Calculated properties

Q: What does MACE-MPA-0 (machine-learned potential) give for Pd1 V8 (I4/mmm, tetragonal)?
A: The lowest optical phonon at the zone centre (negative if imaginary) is 114.9 cm⁻¹.

Q: What does WC give for K1 S2 Sc1 (R-3m, rhombohedral)?
A: The calculated smallest direct gap is 2.404 eV.

Q: What does LDA (VWN) give for Ir1 Rh7 (Fm-3m, cubic)?
A: The calculated band gap is 0.00 eV.

Q: What does SOGGA give for Ag2 Hg1 S3 Se1 Si1 (Cm, monoclinic)?
A: The transverse speed of sound in a polycrystal is 1.635 km/s and the elastic Debye temperature is 195.4 K.

Q: What does MACE-MPA-0 (machine-learned potential) give for InAl4P4As (R3m) (remark: without LO-TO splitting)?
A: The highest zone-center phonon is 441 cm-1.

Q: What does PET-OMAD-S (machine-learned potential) give for In4BP5 (R3m)?
A: The lowest optical phonon at the zone centre (negative if imaginary) is 39.32 cm⁻¹.

Task: estimate the HSE06 result for Ca1 Mg1 Te2 (Cmcm, orthorhombic).
Answer: formation energy -1.34 eV/atom

Task: estimate the HSE06 result for NiAs-type IrSn (under biaxial strain of +1% in the (11-20) plane).
Answer: lowest optical phonon at the zone centre (negative if imaginary) 104.5 cm⁻¹